Rh₃SnB [#127] was studied in r2SCAN, at 300 K with vibrations, where its r2SCAN volume at 300 K including vibrational effects equals 14.06 A^3/atom.
Within r2SCAN+U, FeTa3S6 [P6322] is found to have a density ρ of 7.23 g cm⁻³ and a density of states at the Fermi energy of 0.27 per eV per atom.
Within DFT (r2SCAN), a dilute Al solute in Zr3Si2 [P4/mbm] is found to have an aluminum heat of solution of -0.59 eV, an E_sol(Al) at the solubility limit of 0.18 eV and a volume change per Al solute atom of 4.2 Å³.
Cd2SeS [P-4m2] was studied in r2SCAN+rVV10, where its elongation of the equilibrium crystal habit equals 1, its Wulff shape flatness equals 1.01, its relative area of the most exposed facet family in the Wulff construction equals 64 %, its surface energy weighted by Wulff facet area fractions equals 0.524 J/m², its formation energy at a particle size of 5 nm equals -0.635 eV atom⁻¹ and its Wulff shape sphericity Ψ equals 0.92.